Within r2SCAN+rVV10, a slab model of the monoclinic Hf₀.₅Zr₀.₅O₂ (100) surface (P21/c, free-standing, 6 cation layers) (Hf/Zr in alternate layers, double-sided adsorption, 2 HF per side, cell area 27 Å²) (remark: not checked against measurements) is found to have an in-plane surface stress τ in the direction of the 5.21 Å cell vector (positive in tension) of -0.59 N/m, a surface stress component perpendicular to the 5.21 Å axis (positive in tension) of 0.98 N/m and a magnitude of the surface shear stress along the 5.21 Å cell edge of 0.00 N/m.